Simulation summary

When phosphorus incorporated on the nitrogen sublattice (P_{N}) (next to 1 N) in BaWN₃ in C2/m, monoclinic (sublattice concentration 1/18) is calculated with HSE, the calculated largest spacing between adjacent energy levels near the Fermi level is 1.935 eV and the calculated ε(lowest unoccupied) − ε(highest occupied) is 1.935 eV. When phosphorus incorporated on the sulfur sublattice (P_{S}) (site 2 of 2) in ordered AgInS₁.₅Te₀.₅ in C2, monoclinic (sublattice concentration 1/12) is calculated with HSE, the calculated largest spacing between adjacent energy levels near the Fermi level is 0.754 eV, the calculated ε(lowest unoccupied) − ε(highest occupied) is 0.754 eV, the net magnetic moment of the simulation cell (spin only) is 1 Bohr magnetons and the maximum local spin moment is 0.350 Bohr magnetons.